Task: estimate the HSE03 result for orthorhombic ReS3TeV (Pmn21, #31).
Answer: theoretical minimum vertical band gap 1.068 eV

Q: What does LDA give for a 2D sheet of monoclinic Ga3In3Se4Te2 (Cm, #8) (1-layer slab) (remark: doubtful: it includes the strain energy of another functional's geometry)?
A: The formation energy per atom is -0.4 eV per atom.

Task: estimate the PBEsol+D3(BJ) result for a trigonal MgS2Se2Zn3(11-20) slab (P3m1, #156) (6.0 Å slab) (remark: doubtful: it includes the strain energy of another functional's geometry).
Answer: γ_surf 0.7 J/m^2

Task: estimate the PBE result for a trigonal Ca2S3SeZn2(11-20) slab (P3m1, #156) (8.3 Å slab).
Answer: electron affinity χ 2.8 eV

Q: What does PBE give for N(O) (site 5 of 5) in orthorhombic Ba2O6SnTi (Pmm2, #25) (1/24 substitution)?
A: The M_tot per cell is 1 Bohr magnetons.

Task: estimate the LDA result for Vac(Sb)^× (site 2 of 3) in a sheet of BiSb3Te6 (20-atom supercell, elemental reference states).
Answer: defect formation enthalpy ΔHf 2.3 eV

Q: What does MACE-MPA-0 (machine-learned potential) give for InBP2 (R3m)?
A: The V/N is 18 Å^3/atom.

Q: What does HSE03 give for rhombohedral Mg3O5Zn2 (R-3m, #166)?
A: The theoretical maximum gap around the Fermi energy is 4.020 eV and the theoretical E_gap (HOMO-LUMO) is 4.020 eV.

Task: estimate the PET-OMat-S (machine-learned potential) result for monoclinic Mo3TaW (Cm, #8).
Answer: K0 249 GPa

Task: estimate the PBEsol result for Vac(W)^× in a sheet of S2W (36-atom host supercell).
Answer: electron affinity χ 5.4 eV

Task: estimate the r2SCAN result for Sn(S)^× (next to 3 Sn) in trigonal HfS2Se2Sn (P3m1, #156) (24-atom host supercell).
Answer: theoretical E_gap (HOMO-LUMO) 0.000 eV

Q: What does HSE06@PBE give for an orthorhombic GeSi5(010) slab (Imm2, #44) (H-capped slab of thickness 17.4 Å)?
A: The theoretical minimum vertical band gap is 1.419 eV.

Task: estimate the PBE result for rhombohedral CaF2HfO2 (R3m, #160).
Answer: theoretical energy band gap 4.7 eV

Q: What does PBE give for a (111) film of CoSi2 (about 9 Å thick, with W for the outermost Si)?
A: The magnetic moment is 0.1 Bohr magnetons per atom.

Q: What does LDA give for the (0001) surface of α-quartz SiO2 (P3221) (5.5 Å film)?
A: The valence band maximum below the vacuum level is 8.5 eV.
In experiments on SiO2 (amorphous), the ionisation energy is 9.4 eV.

Q: What does revPBE+D3(BJ) give for a rhombohedral Al4AsP2Sb(11-20) slab (R3m, #160) (4.0 Å slab) (remark: doubtful: it includes the strain energy of another functional's geometry)?
A: The γ_surf is 0.9 J/m^2.